DFT results

1. RuCpEt(CO)2 adsorbed on hydroxylated monoclinic HfO2(-111), with 2.3 terminal OH and 2.3 bridging OH per nm², molecular adsorbate, areal density 0.76 nm⁻²: r²SCAN+rVV10 net Bader charge on the adsorbate 0.02 e, vacuum level shift on adsorption -0.67 eV
2. the reaction H2* + Cl* → HCl* + H* on Mo(110) precovered with 8.9 Cl per nm², 1.12 nm² cell: r²SCAN+rVV10//rev-vdW-DF2 (remark: not checked against measurements; the layer rearranges into a higher form than its reference, and a lower one may exist) reaction energy (each species adsorbed separately) 0.35 eV
3. the reaction (CH3)3CN* → CH3C(CH2)(CH3)N* + H* on Al-terminated Al3Ta(110): optB88-vdW//rev-vdW-DF2 (remark: not checked against measurements) reaction energy (each species adsorbed separately) 0.87 eV
4. hydroxylated hexagonal La2O3(0001) (10.0 OH/nm²), Cl atom (in ClMoO2; bonded to Mo) of the adsorbed product of the step O-H* + MoO2Cl2 → O-MoO2Cl* + HCl, at a coverage of 0.83/nm²: PBEsol ΔSCF on r²SCAN+rVV10 geometries (remark: not checked against measurements; one of several forms of this termination; the surface is metastable, as it has a lower form; the product may have lower forms; a little less sure, as it converged slowly) core-level Cl 2p3/2 binding-energy shift (relative to Cl bonded to Mo in gaseous MoO2Cl2) -4.21 eV
5. (2×1) Si(100) with one chlorine atom chemisorbed on each atom of the surface dimers, etch step (*Si)2(*SiCl)Si• + CHF3(g) → (*Si)2(*SiCl)SiF + CHF2(g) (the dangling bond taking F from CHF3), supercell cross-section 1.18 nm²: rev-vdW-DF2//r²SCAN+rVV10 (remark: not checked against measurements) adsorption energy before reaction (negative if bound) -0.17 eV, reaction energy (from the separated reactants to the separated products) -0.22 eV, reaction energy (from the separated reactants to the adsorbed products, before desorption) -0.34 eV, desorption energy of the gaseous product 0.12 eV
6. Ni-Ga compound Ni2Ga3 (space group P-3m1, No. 164): r2SCAN (remark: not checked against measurements) product ρλ of resistivity and mean free path (constant mean free path, along a) 11.7 ×10⁻¹⁶ Ω m², product ρλ of resistivity and mean free path (constant mean free path, along c) 18.5 ×10⁻¹⁶ Ω m², product ρλ of resistivity and mean free path (constant mean free path, averaged over directions) 13.3 ×10⁻¹⁶ Ω m²
7. bare TiN(100), reaction MoCl5 → MoCl4* + Cl* at a full inhibitor layer of trichloro(propyl)silane (bound by Si(nPr)Cl3 → SiC3H7Cl2* + Cl*; 1.7 per nm²), less one molecule per cell,, 1.78 nm² cell, gas at 10 Pa: transition-state theory on optB88-vdW//r²SCAN+rVV10 (remark: not checked against measurements; an unconfirmed saddle; its electronic state is in doubt; the product can fall back, so it assumes a further step that takes 1 s; with estimated vibrations) log10 of the net rate per site in s⁻¹, ignoring competing reactions (250 °C) -0.4, log10 of the net rate per site in s⁻¹, ignoring competing reactions (400 °C) -0.2, log10 of the net rate per site in s⁻¹, ignoring competing reactions (550 °C) 0.0
8. amorphous SiO2 with 4.1 Si-CH3 per nm², N atom (in a molecule with no bond to the surface; bonded to 2 N) of intact adsorbed benzotriazole, coverage 0.69 per nm²: PBEsol ΔSCF on r²SCAN+rVV10 geometries (remark: not checked against measurements; one small patch, and a learned potential made the glass) core-level N 1s binding-energy shift (relative to N bonded to 2 N in gaseous benzotriazole) -1.33 eV
9. AbA/BcB/CaC-stacked 3-layer WS2, stacking read from the bottom up, capitals denote anions, electrostatically doped in a symmetric double-gate geometry, carrier temperature 300 K, ions clamped: rev-vdW-DF2 with spin-orbit coupling (remark: not checked against measurements) share of the carriers on layer 1 from the bottom with 3×10¹³ holes per cm² 0.19, share of the carriers on layer 2 from the bottom with 3×10¹³ holes per cm² 0.51, share of the carriers on layer 3 from the bottom with 3×10¹³ holes per cm² 0.30, share of the carriers on layer 1 from the bottom with 1×10¹³ holes per cm² 0.16, share of the carriers on layer 2 from the bottom with 1×10¹³ holes per cm² 0.55, share of the carriers on layer 3 from the bottom with 1×10¹³ holes per cm² 0.28
10. Lu-doped wurtzite GaN with Lu on 16.7% of cation sites, (0001) film, biaxial strain ε = -1%, one Ga40Lu8N48 quasirandom cell, no domain walls: PBEsol (remark: the same calculation in r2SCAN+rVV10 missed its lab check) piezoelectric constant d33,f of a clamped film (along its normal) 3.26 pm/V
11. magnesium–cobalt neutral-atom pair in isolation, most stable electronic state found, E = 0 for the dissociated atoms: scalar-relativistic PBE0 (remark: not checked against measurements) interaction energy (0.15 Å apart) 10952.3 eV, interaction energy (0.2 Å apart) 6246.5 eV, interaction energy (0.25 Å apart) 3964.9 eV, interaction energy (0.3 Å apart) 2641.6 eV, interaction energy (0.35 Å apart) 1774.4 eV, interaction energy (0.4 Å apart) 1227.1 eV
12. Y-Ni-Al compound YNi2Al3 (space group P6/mmm, No. 191), crystal structure from r2SCAN: PBEsol + Boltzmann transport with a constant mean free path (remark: the same calculation in r2SCAN missed its lab check; the mean Hall coefficient's sign depends on the scattering that is assumed) ordinary weak-field Hall coefficient at 295 K (negative if electron-like) (field along a) 1.80 ×10⁻¹⁰ m³/C, ordinary weak-field Hall coefficient at 295 K (negative if electron-like) (field along c) -9.79 ×10⁻¹⁰ m³/C, ordinary weak-field Hall coefficient at 295 K (negative if electron-like) (averaged over directions) -2.07 ×10⁻¹⁰ m³/C
13. clean GaAs(001) with α-type c(4×4) reconstruction, neutral P atom on As's site, periodic surface cell, 1.28 nm²: HSE06-D3(BJ)//r²SCAN+rVV10 (remark: r2SCAN+rVV10 missed its lab check) segregation energy from the eighth atomic layer to the top atomic layer (negative if favourable) 0.30 eV, segregation energy from the eighth atomic layer to the second atomic layer (a fourfold site) (negative if favourable) 0.03 eV, segregation energy from the eighth atomic layer to the second atomic layer (a fourfold site next to two anions) (negative if favourable) 0.10 eV, segregation energy from the eighth atomic layer to the second atomic layer (a threefold site) (negative if favourable) 0.21 eV, segregation energy from the eighth atomic layer to the second atomic layer (a threefold site next to one anion) (negative if favourable) 0.22 eV, segregation energy from the eighth atomic layer to the fourth atomic layer (negative if favourable) -0.06 eV
14. SrTiO3 (space group Pm-3m), cubic perovskite structure, in tension along [110], other stresses relaxed: r2SCAN (remark: in r2SCAN the structure is unstable, or nearly so, even before it's strained; run without spin, though a magnetic state lies lower at the highest stress) distance between the Sr-O neighbours that the load stretches most (at 42.5% tensile strain) 3.936 Å, distance between the Sr-O neighbours that the load stretches most (at 45% tensile strain) 4.005 Å, distance between the Sr-O neighbours that the load stretches most (at 47.5% tensile strain) 4.074 Å, distance between the Sr-O neighbours that the load stretches most (at 50% tensile strain) 4.143 Å
15. 4-atom Cu cluster on bare Si0.5Ge0.5(100), with buckled dimers (p(2×2)), putative global minimum, unreacted with the surface: HSE06+D3(BJ)//r²SCAN+rVV10 (remark: the same calculation in r2SCAN+rVV10 missed its lab check; the program warned about an electronic state) binding energy per atom against isolated adatoms (positive if bound) 0.49 eV, binding energy per atom against free atoms (positive if bound) 3.04 eV, energy to split into adsorbed clusters of 2 and 2 atoms 0.54 eV
16. monoclinic ZrO2 (space group P21/c, No. 14), H_i–F_i pair, charge -1, spin 1/2, about C1 symmetry, nucleus: Zr with 7 O at 2.05 to 2.28 Å, 5.74 Å from the atom with the most spin: DD-PBE0 on HSE06 geometries (remark: this charge is never the stable one) net spin on the atom (in its Voronoi cell) 0.005 electrons
17. CH3Cl/C54-TiSi2(131) (Si/Ti-terminated, axis convention a < b < c): detailed balance with unit sticking on optB88-vdW//rev-vdW-DF2 (remark: the same calculation in rev-vdW-DF2 missed its lab check on binding energies) log10 of the desorption rate constant in s⁻¹ (200 °C) 5.5, log10 of the desorption rate constant in s⁻¹ (300 °C) 7.1, log10 of the desorption rate constant in s⁻¹ (400 °C) 8.2
18. bare Ru(0001) slab, reaction Hf(NEtMe)4 → C12H31HfN4* + H* (by C-H scission; Hf(NEtMe)4 = tetrakis(ethylmethylamido)hafnium) at a full inhibitor layer of butylphosphonic acid (bound by BuPO3H2 → PC4H10O3* + ½ H2; 5.7 per nm²), less one molecule per cell,, simulation cell cross-section 1.57 nm²: optB88-vdW//r²SCAN+rVV10 (remark: not checked against measurements; from a constrained structure, not a true saddle; the reference layer relaxed to a lower form) transition-state energy (relative to the separated reactants) 2.84 eV, activation barrier (from the adsorbed state) 3.79 eV, shift of the transition-state energy by the inhibitor (inhibited less uninhibited surface, each at its best site) 5.47 eV
19. zinc-blende GaP (space group F-43m, No. 216), H_i, Δμ_i = 0 for all elements, relative to the elemental phases: r²SCAN with HSE06 band edges (remark: not checked against measurements) formation energy with Fermi level in mid gap 1.61 eV, most stable charge with Fermi level in mid gap 1 e
20. rearranged RuH2(PF3)3⁺ → RuH(PF3)3 + H⁺ (gas phase): ωB97M-V//ωB97X-D3(BJ) (remark: not checked against measurements) dissociation energy at 0 K 8.53 eV
21. clean GaN(11-20), reaction NH3(g) → NH2* + H* (dissociative adsorption; NH2 goes to the Ga atom and H to the N atom) at two bonded surface atoms (bare Ga and bare N), 1.14 nm² cell: r²SCAN+rVV10 N-Ga distance at the transition state (a bond that the reaction forms) 1.95 Å, H-N distance at the transition state (a bond that the reaction forms) 1.30 Å, N-H distance at the transition state (a bond that the reaction breaks) 1.36 Å, lower bound on the transition state's imaginary frequency 1445 cm-1
22. nickel–rhodium neutral-atom pair in isolation, unrestricted formalism, lowest electronic state obtained: scalar-relativistic r²SCAN expectation value of S² (0.3 Å apart) 0.76, expectation value of S² (0.35 Å apart) 0.76, expectation value of S² (0.4 Å apart) 0.76, expectation value of S² (0.45 Å apart) 0.76, expectation value of S² (0.5 Å apart) 0.76, expectation value of S² (0.6 Å apart) 3.76
23. amorphous indium gallium oxide with an atomic In:Ga ratio of 1:1, O atom (bonded to 3 In and 1 Ga; 2.88 Å from the defect) at an O vacancy holding one H (charge -1; as H on metal; the missing O was bonded to 3 In and 1 Ga; nearest metals Ga at 1.7 Å, In at 1.8 Å, In at 2.5 Å, Ga at 3.6 Å and Ga at 3.7 Å): r2SCAN (remark: not checked against measurements; a learned potential made the glass; metals trap two of the electrons, and in HSE06 such forms are almost never as stable as charge +1; without the cell's charged background, about 0.2 eV higher per unit of positive charge; with the core hole its sign may differ) initial-state O 1s binding-energy shift (relative to its element's mean in the defect-free film) -0.32 eV, initial-state O 1s binding-energy shift (relative to the same atom without the defect) -0.13 eV
24. gaseous TeOBr⁻, singlet, anion of: bromooxotellurium: r²SCAN-D4//ωB97X-D3(BJ) (remark: a ground state's spin is unsure) electronic energy of the triplet relative to the singlet -0.09 eV